Simulation summary

Crystal & System & Theory & Remark & Result \\
\hline
amorphous indium zinc oxide with an atomic In:Zn ratio of 1:2 & O atom (bonded to 2 In and 1 Zn; to 2 In and 2 Zn without the defect; 3.07 Å from the defect) at an O vacancy (charge 0; the missing O was bonded to 2 In and 2 Zn; nearest metals In at 1.5 Å, Zn at 1.9 Å, Zn at 2.4 Å, In at 2.5 Å and Zn at 2.9 Å) & r²SCAN & such values missed their lab check; a learned potential made the glass; includes a lasting rearrangement of the glass & ¹⁷O quadrupolar coupling constant C_Q 3.69 MHz; η_Q 0.34 \\
gaseous Si(OMe)3(dmae) & name: (2-dimethylaminoethoxy)trimethoxysilane & ωB97M-V without VV10//ωB97X-D3(BJ) & - & permanent dipole moment 1.38 D \\
corundum (Al2O3) & Hf-Y pair (Hf(Al)–Y(Al)), charge-state-specific ground-state geometry & HSE06 & not checked against measurements & ΔE_f (q = -1, E_F = E_VBM) at a hydrostatic volume change ΔV/V_0 = -1.5% 700 meV; ΔE_f (q = -1, E_F = E_VBM) at a hydrostatic volume change ΔV/V_0 = +1.5% -688 meV; change in defect formation energy at -2% biaxial strain in the (001) plane for charge state -1, with the Fermi level at the VBM 1421 meV; change in defect formation energy at +2% biaxial strain in the (001) plane for charge state -1, with the Fermi level at the VBM -1579 meV; formation enthalpy change of the defect in charge state -1 with uniaxial loading along [100] to -1% strain, preferred orientation, Fermi energy at the valence-band edge 200 meV; formation enthalpy change of the defect in charge state -1 with uniaxial loading along [100] to +1% strain, preferred orientation, Fermi energy at the valence-band edge -327 meV \\
sphalerite-type CdTe & vacancy-vacancy pair (Vac(Cd)–Vac(Cd)), charge -2, atom: Cd with 3 Te at 2.76 to 2.79 Å, 5.1 Å from the defect & PBEsol ΔSCF on r2SCAN geometries & such values missed their lab check, which had only other elements & Cd 3d core-level binding energy shift from the defect-free crystal 0.13 eV \\